Computed values

tetragonal P42/nmc HfO2 with In substituting 6.25% of the cation sites and charge-compensating vacancies on 1.56% of the O sites, lattice-matched to the polar phase's (111) plane under 0% biaxial strain, own minimum-energy orientation, cation disorder from a single Hf30In2O63 SQS by HSE06 on r²SCAN+rVV10 geometries (remark: not checked against measurements; the tetragonal cell is distorted, and is tetragonal only on average) -> top of the occupied states relative to that of the polar orthorhombic Pca2_1 film, anion-aligned -0.02 eV, CBM relative to the polar Pca21 film's CBM, anion-aligned 0.05 eV
amorphous Ga-Zn mixed oxide with a molar Ga-to-Zn ratio of 1:1, O atom (bonded to 2 Ga and 2 Zn; 2.80 Å from the defect) at an O vacancy holding one H (charge -1; as H on metal; the missing O was bonded to 2 Ga and 2 Zn; nearest metals Ga at 1.7 Å, Zn at 2.1 Å, Ga at 2.3 Å, Zn at 2.4 Å and Zn at 2.8 Å) by DFT-r2SCAN (remark: such values missed their lab check; a learned potential made the glass; it may ionize in a larger cell; metals trap two of the electrons) -> oxygen-17 quadrupolar coupling C_Q 3.13 MHz, electric-field-gradient (EFG) asymmetry η 0.80
a-SiO2 after densification, reaction Si-O + HCl → Si-Cl + H-O of one molecule with one Si-O bond, one representative site, d(Si–O) = 1.63 Å, ∠Si–O–Si = 124°, attacked Si bound to 4 O, leaving O to 2 Si by r²SCAN+rVV10 (remark: this method missed its lab check on reaction energies; the glass is a bond-switching model; the attacked bond doesn't fully break) -> product-state energy with the free molecule plus empty glass as the zero of energy (negative = more stable) 1.79 eV
reaction H2* + Cl* → HCl* + H* on Si-terminated CoSi2(111) precovered with 9.9 Cl per nm², surface cell area 1.12 nm² by rev-vdW-DF2 (remark: this method missed its lab check on clean surfaces' barriers; the layer has a lower arrangement that the search missed; the barrier may be too high, as the path starts above the reactants' lowest state; may include a further rebuilding of the surface; it binds differently on the clean surface) -> transition-state energy relative to that on the clean surface, both referenced to the gas phase 1.82 eV
N2H4 adsorbate on the Rh(111) slab with a pre-existing adlayer of 1.9 Cp rings/nm², surface cell area 1.57 nm² by rev-vdW-DF2 (remark: this method missed its lab check on clean surfaces; the clean surface's cell may differ in width) -> change in adsorption energy relative to the clean surface (positive = weaker binding) 0.35 eV
reaction Ru(acac)2(CO)2* → Ru(acac)2(CO)* + CO* on Ru(0001) precovered with 15.7 Zn per nm², 1.59 nm² cell, acac: acetylacetonate by harmonic transition-state theory on RPBE//rev-vdW-DF2 (remark: may be too fast, as any rise to the separated fragments isn't counted; the reactant is unbound in this method, so this means little) -> 200 °C forward rate constant, log10(k/s⁻¹) -22.3, 300 °C forward rate constant, log10(k/s⁻¹) -16.3, 400 °C forward rate constant, log10(k/s⁻¹) -12.0
amorphous InGaZnO4 of low density (5.24 g/cm³), Zn atom (bonded to 3 O; to 4 O without the defect; 1.80 Å from the defect) at an O vacancy with one H 2.5 Å away (charge -1; as H on metal; the missing O was bonded to 2 In and 2 Zn; the metals nearest to the vacant site are In at 1.7 Å, Zn at 1.8 Å, In at 2.1 Å, Zn at 2.3 Å and Ga at 3.4 Å) by DFT-r2SCAN (remark: not checked against measurements; a learned potential made the glass; it may ionize in a larger cell; metals trap two of the electrons, and in HSE06 such forms are almost never as stable as charge +1; without the cell's charged background, about 0.2 eV higher per unit of positive charge; with the core hole its sign may differ) -> initial-state Zn 1s core-level shift (CLS) from the mean Zn binding energy in the defect-free film 0.68 eV, defect-induced initial-state shift in the Zn 1s binding energy of the same atom 0.54 eV
O vacancy occupied by a single H atom in a-Ga2O3, mean of the values at the individual sites by HISS + transition-state theory with r²SCAN prefactors (remark: a learned potential made the glass; not checked against measurements) -> log10 k_hop(400 °C) in s⁻¹, minimum-E_a H migration between metal cations, defect charge +1 0.4